Formula & Space group & System & Theory & Remark & Result \\
\hline
cyclo[CH2CH2CH2CH2CH2] on Si-terminated tetragonal MoSi2(112) & - & - & rev-vdW-DF2 & - & vibrational zero-point energy change accompanying adsorption 0 eV; sum of net atomic Bader charges over the adsorbate -0.05 e; ΔΦ upon adsorption (1 adsorbate per 1.24 nm²) -0.12 eV; harmonic ν_max of the adsorbate 2995 cm⁻¹ \\
isolated Cr atom on free-standing monolayer 1H-MoS2 with one ring bounded by three vacant S columns & - & at the top of the penetration barrier & r²SCAN+rVV10 & - & deformation energy, E_def, of the 2D sheet 1.72 eV \\
4H-SiC(0001), with one OH on each top Si atom & - & reaction OH* + aniline → NHPh* + H2O, 0.98 nm² cell, gas at 10 Pa & transition-state theory on r²SCAN+rVV10 & not checked against measurements; on the hexagonally stacked one of this polytype's two terraces; with estimated vibrations & Ea,des of the gaseous product at 250 °C (Arrhenius) 0.51 eV; log10 of the product desorption prefactor in s⁻¹ (250 °C) 16.5; log10 of the desorption rate constant of the gaseous product in s⁻¹ at 250 °C 11.6 \\
gas-phase reaction GaFCl2 → GaFCl + Cl & - & - & ωB97M-V//PBE0-D3(BJ) & not checked against measurements & bond strength as the dissociation enthalpy at T = 298 K 399.9 kJ/mol; free energy change ΔG for the reaction at 298 K, 1 bar 359 kJ/mol; free energy change ΔG for the reaction at 500 K, 1 bar 330 kJ/mol; free energy change ΔG for the reaction at 700 K, 1 bar 302 kJ/mol \\
hydroxylated α-cristobalite SiO2(101) (single silanols, 4.9 OH/nm²) & - & band of the O-H stretch of OH bonded to Hf (one mode per cell) at the reacting site after the step Hf-O-H* + HfCl4 → Hf-O-HfCl3* + HCl (earlier: HfCl4 binds at O-H and loses Cl as HCl, then H2O replaces the grafted group's Cl with OH, releasing HCl (three times)), lateral cell size 1.6 nm² & rev-vdW-DF2 & not checked against measurements; the product may have lower forms & infrared intensity I⊥ (per cell, field perpendicular to the surface plane) 31 km/mol \\
bixbyite In2O3 & Ia-3 & Ni on In's site, in its lowest form at each charge & HSE06 & not checked against measurements & relaxation volume (charge state -1, electron reservoir at the VBM) -4.7 Å³; V_rel (q = -1, EF = CBM) -10.7 Å³ \\
*SiH2I2 → *SiHI2 + *H over Cu(111) & - & - & harmonic transition-state theory on rev-vdW-DF2 & this method missed its lab check on barriers; an adsorbate has partly split; the barrier may be far too high, as the path may not begin at the reactant's lowest pose; it probably has a faster way to split; only an estimate, as no saddle converged; a reactant or product has no intact minimum & log10 of the forward rate coefficient in s⁻¹ at 200 °C 7.8; log10 of the forward rate coefficient in s⁻¹ at 300 °C 8.7; log10 of the forward rate coefficient in s⁻¹ at 400 °C 9.4 \\
Al0.75Sc0.25N (wurtzite), Y content 8.33% of cation sites & - & (0001) film with εxx = εyy = -3% in the film plane, one Al32Sc12Y4N48 SQS supercell, all dipoles reversed together via the layered hexagonal structure & r²SCAN+rVV10 & - & cell volume per cation at the saddle point 21.07 Å³; c/a at the transition state 1.506; theoretical E_gap (at the transition state) 2.2 eV \\